DFT results

Compound & System & Theory & Remark & Result \\
\hline
cleavage of SiCl4* into SiCl3* and Cl* on the (100) face of Co/Si-terminated CoSi predosed with 3.2 Me-amd per square nanometre & 1.56 nm² cell, Me-amd: N,N'-dimethylacetamidinate & r2SCAN+rVV10//rev-vdW-DF2 & the same calculation in rev-vdW-DF2 missed its lab check on clean surfaces' barriers; the layer has a lower arrangement that the search missed; the barrier may be too low, as DFT didn't follow the whole path; a lower path may have been missed; any barrier to entering the layer is left out; the slab's lower magnetic state isn't used & ETS relative to the gas-phase reactant 0.03 eV \\
I transfer to the surface (SiH2I2* → SiH2I* + I*) on the Si-terminated CoSi2(111) slab with a preadsorbed Co layer of 5.4 atoms nm⁻² & slab cell with a surface area of 1.12 nm² & r2SCAN+rVV10//rev-vdW-DF2 & the same calculation in rev-vdW-DF2 missed its lab check on clean surfaces' barriers; the saddle has no imaginary mode on a rigid slab; may include the slab's own magnetism; the barrier may be too low, as DFT didn't follow the whole path; an earlier saddle may be higher & ETS relative to the gas-phase reactant -2.57 eV \\
surface reaction Ir(CH2CHCH2)3(ads) → Ir(CH2CHCH2)2(ads) + CH2CHCH2(ads) on Ir(111) at an initial CH2CHCH2 coverage of 3.1 nm⁻² & slab cell with a surface area of 1.61 nm² & rev-vdW-DF2 & this method missed its lab check on clean surfaces' barriers; any barrier to entering the layer is left out & ETS relative to the gas-phase reactant -0.42 eV \\
Cl transfer to the surface (SiHCl3* → SiHCl2* + Cl*) on the Si-terminated TaSi2(10-12) slab with a preadsorbed I layer of 6.5 atoms nm⁻² & slab cell with a surface area of 1.53 nm² & optB88-vdW//rev-vdW-DF2 & the same calculation in rev-vdW-DF2 missed its lab check on clean surfaces' barriers; the surface itself rearranges; the layer rearranges into a higher form than its reference, and a lower one may exist; the search may have missed a lower arrangement of the layer & ETS relative to the gas-phase reactant 2.49 eV \\
Ru(CH2CHCHCH2)(CO)3* → Ru(CH2CHCHCH)(CO)3* + H* on Ru(0001) precovered with 10.1 H/nm² & slab cell with a surface area of 1.59 nm² & r2SCAN+rVV10//rev-vdW-DF2 & the same calculation in rev-vdW-DF2 missed its lab check on clean surfaces' barriers; the search may have missed a lower arrangement of the layer & ETS relative to the gas-phase reactant -3.42 eV; transition-state energy relative to that on the clean surface, both referenced to the gas phase 1.16 eV \\
reaction Rh(C2H4)2(Cp)* → Rh(C2H4)2* + (Cp)* on Rh(211) precovered with 7.9 NH per nm² & slab cell with a surface area of 1.78 nm² & RPBE//rev-vdW-DF2 & any barrier to entering the layer is left out & ETS relative to the gas-phase reactant 3.24 eV \\
reaction Al(CH3)2Cl* → Al(CH3)2* + Cl* on Al-terminated RuAl(100) precovered with 2.5 acac per nm² & 1.61 nm² cell, acac: acetylacetonate & r2SCAN+rVV10//rev-vdW-DF2 & the same calculation in rev-vdW-DF2 missed its lab check on clean surfaces' barriers; the saddle has no imaginary mode on a rigid slab; any barrier to entering the layer is left out & ETS relative to the gas-phase reactant -1.17 eV \\
*MoO2F2 → *MoOF2 + *O on Mo(110) predosed with aluminum to 14.3 atoms nm⁻² & slab cell with a surface area of 1.12 nm² & RPBE//rev-vdW-DF2 & - & ETS relative to the gas-phase reactant -1.46 eV \\
SiH2Cl2* → SiHCl2* + H* step on PtSi(011) with Si termination, axes b < a < c, and 17.7 Pt per nm² preadsorbed & slab cell with a surface area of 1.58 nm² & RPBE//rev-vdW-DF2 & - & ETS relative to the gas-phase reactant 0.33 eV \\
reaction ScCp2Cl* → Sc(cyclo[CCHCHCHCH])CpCl* + H* on Al/Sc-terminated Al3Sc(111) precovered with 10.3 H per nm² & slab cell with a surface area of 2.03 nm² & r2SCAN+rVV10//rev-vdW-DF2 & the same calculation in rev-vdW-DF2 missed its lab check on clean surfaces' barriers; any barrier to entering the layer is left out & ETS relative to the gas-phase reactant 0.13 eV \\
HI* → H* + I*, CoAl(110), Al/Co-terminated, 3.3 I·nm⁻² pre-adsorbed & slab cell with a surface area of 0.91 nm² & optB88-vdW//rev-vdW-DF2 & the same calculation in rev-vdW-DF2 missed its lab check on clean surfaces' barriers; any barrier to entering the layer is left out; the saddle is mainly another motion than the bond's breaking & ETS relative to the gas-phase reactant -0.76 eV \\
bond scission SiH3N(CH3)2* → SiH2N(CH3)2* + H* on Ru/Si-terminated CsCl-structure RuSi(110) bearing 2.1 coadsorbed trimethylenemethane per nm² & 0.97 nm² cell, tmm: trimethylenemethane & optB88-vdW//rev-vdW-DF2 & the same calculation in rev-vdW-DF2 missed its lab check on clean surfaces' barriers & ETS relative to the gas-phase reactant -1.42 eV; transition-state energy relative to that on the clean surface, both referenced to the gas phase 0.41 eV \\
the reaction SiF3CH3* → SiF2CH3* + F* on Mo/Si-terminated tetragonal MoSi2(110) & - & RPBE//rev-vdW-DF2 & DFT didn't follow the whole path & ETS relative to the gas-phase reactant 1.11 eV \\
reaction TiCpCl3* → TiCpCl2* + Cl* on Si-terminated C54-TiSi2(111) precovered with 8.8 Si per nm² & slab cell with a surface area of 1.36 nm² & RPBE//rev-vdW-DF2 & - & ETS relative to the gas-phase reactant 1.05 eV; transition-state energy relative to that on the clean surface, both referenced to the gas phase -0.38 eV \\
reaction [CH3][N]1[SiH]2[N]([CH3])[C]12[CH3]* → [CH3][N]1[Si]2[N]([CH3])[C]12[CH3]* + H* on Ni/Si-terminated NiSi(010) (axes b < a < c) & - & optB88-vdW//rev-vdW-DF2 & the same calculation in rev-vdW-DF2 missed its lab check; it probably has a faster way to split & ETS relative to the gas-phase reactant -2.59 eV \\
reaction Al(N(CH3)2)3* → Al(N(CH3)2)2* + N(CH3)2* on Al/Ni-terminated NiAl(110) precovered with 4.3 N(CH3)2 per nm² & slab cell with a surface area of 1.64 nm² & RPBE//rev-vdW-DF2 & the barrier may be far too high, as the path may not begin at the reactant's lowest pose; the saddle has no imaginary mode on a rigid slab; the layer rearranges into a higher form than its reference, and a lower one may exist; the search may have missed a lower arrangement of the layer & ETS relative to the gas-phase reactant 5.92 eV \\
the reaction Al(N(CH3)2)2(Cp)* → Al(N(CH3)2)2* + (Cp)* on Al-terminated Ni2Al3(10-11) & - & r2SCAN+rVV10//rev-vdW-DF2 & the same calculation in rev-vdW-DF2 missed its lab check & ETS relative to the gas-phase reactant -3.04 eV \\
SiH2I2* → SiHI2* + H* step on IrSi(011) with Si termination, axes b < a < c, and 19.1 Ir per nm² preadsorbed & slab cell with a surface area of 1.57 nm² & r2SCAN+rVV10//rev-vdW-DF2 & the same calculation in rev-vdW-DF2 missed its lab check on clean surfaces' barriers; the saddle has no imaginary mode on a rigid slab; the surface itself rearranges & ETS relative to the gas-phase reactant -1.55 eV \\